{"formula": "monoclinic (P21/c) Hf0.5Zr0.5O2 with C on 1.56% of the anion sites and compensating vacancies on 1.56% of the O sites", "case": "stress-free, one quasi-random Hf16Zr16CO62 cell", "xc": "HSE06 on r²SCAN+rVV10 geometries", "remark": "not checked against measurements", "highest occupied energy level vs. that of the polar Pca2_1 polymorph, aligned on the anions [eV]": -0.03, "conduction-band-minimum shift from the polar Pca21 phase's value, anion-aligned [eV]": -0.04}
{"formula": "tetragonal (P42/nmc) Hf0.25Zr0.75O2 with Al on 12.5% of the cation sites and compensating vacancies on 3.12% of the O sites", "case": "stress-free, one quasi-random Zr21Hf7Al4O62 cell", "xc": "HSE06 on r²SCAN+rVV10 geometries", "remark": "not checked against measurements; a more distorted form of the stress-free polar phase is lower; the tetragonal cell is distorted, and is tetragonal only on average", "highest occupied energy level vs. that of the polar Pca2_1 polymorph, aligned on the anions [eV]": -0.02, "conduction-band-minimum shift from the polar Pca21 phase's value, anion-aligned [eV]": 0.14}
{"formula": "(La, W)-codoped t-ZrO2 (P42/nmc) with dopants on 6.25% and 3.12% of cation sites, respectively", "case": "fully relaxed Zr29La2WO64 supercell, one special quasi-random structure", "xc": "HSE06 on r²SCAN+rVV10 geometries", "remark": "not checked against measurements", "highest occupied energy level vs. that of the polar Pca2_1 polymorph, aligned on the anions [eV]": -0.15, "conduction-band-minimum shift from the polar Pca21 phase's value, anion-aligned [eV]": 0.28}
{"formula": "antipolar Pbca-ZrO2 with 6.25% of the host cations replaced by yttrium and 6.25% by vanadium", "case": "fully relaxed Zr28Y2V2O64 supercell, one special quasi-random structure", "xc": "HSE06 on r²SCAN+rVV10 geometries", "remark": "not checked against measurements", "highest occupied energy level vs. that of the polar Pca2_1 polymorph, aligned on the anions [eV]": -0.06, "conduction-band-minimum shift from the polar Pca21 phase's value, anion-aligned [eV]": -0.27}
{"formula": "tetragonal P42/nmc phase of HfO2 with Al (12.5% of cation sites) and Si (6.25% of cation sites), charge-balanced by vacancies on 3.12% of the O sublattice", "case": "fully relaxed Hf26Al4Si2O62 supercell, one special quasi-random structure", "xc": "HSE06 on r²SCAN+rVV10 geometries", "remark": "not checked against measurements; the tetragonal cell is distorted, and is tetragonal only on average", "highest occupied energy level vs. that of the polar Pca2_1 polymorph, aligned on the anions [eV]": -0.01, "conduction-band-minimum shift from the polar Pca21 phase's value, anion-aligned [eV]": 0.38}
{"formula": "antipolar orthorhombic (Pbca) Hf0.5Zr0.5O2 with Se on 3.12% of the anion sites", "case": "fully relaxed Hf16Zr16O62Se2 supercell, one special quasi-random structure", "xc": "HSE06 on r²SCAN+rVV10 geometries", "remark": "not checked against measurements", "highest occupied energy level vs. that of the polar Pca2_1 polymorph, aligned on the anions [eV]": 0.00, "conduction-band-minimum shift from the polar Pca21 phase's value, anion-aligned [eV]": -0.10}
{"formula": "Hf0.5Zr0.5O2 in the tetragonal P42/nmc structure with Cr replacing 18.8% of the cations, charge-balanced by vacancies on 4.69% of the O sites", "case": "fully relaxed Hf13Zr13Cr6O61 supercell, one special quasi-random structure", "xc": "HSE06 on r²SCAN+rVV10 geometries", "remark": "not checked against measurements; the tetragonal cell is distorted, and is tetragonal only on average; an electronic state is unsure", "highest occupied energy level vs. that of the polar Pca2_1 polymorph, aligned on the anions [eV]": 0.25, "conduction-band-minimum shift from the polar Pca21 phase's value, anion-aligned [eV]": -0.32}
{"formula": "aluminum- and fluorine-doped Hf0.5Zr0.5O2 in the nonpolar Pbcn o-phase (6.25% of cation sites and 3.12% of anion sites, respectively)", "case": "fully relaxed Hf15Zr15Al2O62F2 supercell, one special quasi-random structure", "xc": "HSE06 on r²SCAN+rVV10 geometries", "remark": "not checked against measurements", "highest occupied energy level vs. that of the polar Pca2_1 polymorph, aligned on the anions [eV]": -0.23, "conduction-band-minimum shift from the polar Pca21 phase's value, anion-aligned [eV]": 0.18}